Computed values

B3LYP-D4/C-PCM with 12 explicit outer waters predicts that [Ni(NH3)(OH)(H2O)4]+ in aqueous media (octahedral, triplet) has a mean bond length from Ni to ammonia of 2.084 Å, a mean bond length from Ni to hydroxide of 2.049 Å, a mean bond length from Ni to water of 2.150 Å, a number of hydrogen bonds donated to the outer waters of 8 and a number of hydrogen bonds accepted from the outer waters of 6.
B3LYP-D4/C-PCM with 12 explicit outer waters gives the [Ni(NH3)6]2+ cation in aqueous media (octahedral, triplet) a mean bond length from Ni to ammonia of 2.158 Å, a number of hydrogen bonds donated to the outer waters of 8 and a number of hydrogen bonds accepted from the outer waters of 0.00.